DFT results

Compound, Symmetry, Case, Functional, Remark, Result
Mg2NbIr (110) surface, "F-43m, #216", 4.5-Å-thick slab, HSE06 hybrid DFT, doubtful, vacuum work function 3.91 eV
Sc2InAlN4 (110) surface, "P4/mmm, #123", 11.1-Å-thick slab, HSE06 hybrid DFT, -, electron affinity χ 2.89 eV
Pb5HgTe6, C2/m, "(010) surface, 20.3 Å film", r2SCAN meta-GGA, -, electron affinity χ 4.43 eV
In8P7As, "Pmmm, #47", "Sn_In defect (site 1 of 4), 1 in every 16 substituted", DFT (PBEsol), -, "near-Fermi-level density of states (DOS, window half-width ≈ 0.4 eV) 0.472 states/eV per atom"
Ba3Au2Zn2P4, "P-3m1, #164", -, r2SCAN meta-GGA, -, "near-Fermi-level density of states (DOS, window half-width ≈ 0.4 eV) 0.146 states/eV per atom"
CrMnCoSi, F-43m, -, DFT (PBEsol), doubtful, heat of formation -0.36 eV per atom
β-Nb2C, P-31m, -, MS0, -, "near-Fermi-level density of states (DOS, window half-width ≈ 0.4 eV) 0.461 states/eV per atom"
YSc2Al6 (10-10) surface, "P6/mmm, #191", 6.7-Å-thick slab, HSE12s, doubtful: it includes the strain energy of another functional's geometry, surface formation energy 1.35 J/m^2